With r²SCAN, we obtain for the (0001) surface plane of TaAlB4 (space group P6/mmm, #191) a WF of 4.92 eV.